We ran HSE06 on the point defect Mn_Cu in AgCuAl₂Te₄ [No. 82] and found that its transition level above valence band (+1/0) is 1.95 eV and its transition level below conduction band (+1/0) is 0.17 eV. When the point defect Va_V in CuMgVO₄ [No. 63] is calculated with DD-RSH-CAM, the transition level above valence band (-2/-4) is 3.34 eV and the transition level below conduction band (-2/-4) is 0.73 eV. We ran r²SCAN with HSE06 band edges on Sb on Sn's site in SrZnSn(PO4)2 [P-1] (remark: further charges may be stable) and found that its transition level above valence band (+1/-1) is 2.83 eV and its transition level below conduction band (+1/-1) is 1.69 eV. We ran HSE06 on the point defect Hf_La in α-La₂S₃ (direct coordinates 0.26 0.25 0.96, Wyckoff symbol 4c) and found that its transition level above valence band (+1/0) is 1.71 eV and its transition level below conduction band (+1/0) is 0.02 eV. We ran r2SCAN on the (Cl_O + Ag_Zn) complex in ZnO and found that its transition level above valence band (+1/0) is 0.12 eV. We ran HSE06 on the (Ga_Mg + Al_Mg) complex in MgO and found that its transition level above valence band (+2/0) is 5.29 eV and its transition level below conduction band (+2/0) is 1.25 eV. We ran r²SCAN+rVV10 with HSE06 band edges on the point defect F_O in orthorhombic antiperovskite Sr₃SiO and found that its transition level above valence band (+1/0) is 0.70 eV and its transition level below conduction band (+1/0) is 0.01 eV. When Sm on Au's site in Au2(Se2O5)(SeO3)2 [C2/c] (site 4c at 0.25 0.25 0) is calculated with DD-RSH-CAM (remark: 4f levels left out), the transition level above valence band (+1/0) is 0.77 eV and the transition level below conduction band (+1/0) is 3.45 eV. We ran HSE06 on the point defect V_N in ScAl₇N₈ [No. 8] (site at 0.76 0 0.65, multiplicity 2, Wyckoff letter a) (remark: further charges may be stable) and found that its transition level above valence band (0/-1) is 4.30 eV, its transition level below conduction band (0/-1) is 1.08 eV, its transition level above valence band (-1/-2) is 5.08 eV and its transition level below conduction band (-1/-2) is 0.30 eV. When interstitial Cu in Au2O3 [Fdd2] is calculated with HSE06, the transition level above valence band (+2/+1) is 0.47 eV, the transition level below conduction band (+2/+1) is 2.05 eV, the transition level above valence band (+1/0) is 2.33 eV and the transition level below conduction band (+1/0) is 0.18 eV. When Hf on Sc's site in rock-salt ScN [Fm-3m] is calculated with r²SCAN with HSE06 band edges (remark: further charges may be stable; Its formation energy is below zero at every Fermi level, so either the crystal takes up this defect in bulk, or a competing phase that would limit it isn't listed), the transition level above valence band (+1/0) is 0.92 eV and the transition level below conduction band (+1/0) is 0.00 eV. We ran HSE06 on N on Te's site in Te [R-3] and found that its transition level above valence band (0/-1) is 0.00 eV and its transition level below conduction band (0/-1) is 0.89 eV. We ran r²SCAN+rVV10 with HSE06 band edges on N on S's site in Sr3Te2S [I4/mmm] and found that its transition level above valence band (+3/+2) is 0.04 eV, its transition level below conduction band (+3/+2) is 2.47 eV, its transition level above valence band (0/-1) is 0.99 eV and its transition level below conduction band (0/-1) is 1.51 eV. We ran r²SCAN+rVV10 with HSE06 band edges on Te vacancy in BiSb3Te6 [P21/m] (site 2e at 0.57 0.25 0.89) (remark: further charges may be stable) and found that its transition level above valence band (+2/0) is 0.31 eV and its transition level below conduction band (+2/0) is 0.30 eV. When the point defect Al_Si in Ru₃Al₂Si₃ [No. 2] (Wyckoff position 2i (0.46, 0.58, 0.65)) is calculated with r²SCAN with HSE06 band edges, the transition level above valence band (0/-1) is 0.00 eV and the transition level below conduction band (0/-1) is 0.60 eV. We ran HSE06 on the point defect Pb_Bi in tetragonal scheelite BiVO₄ [No. 88] and found that its transition level above valence band (+1/-1) is 0.82 eV and its transition level below conduction band (+1/-1) is 2.47 eV.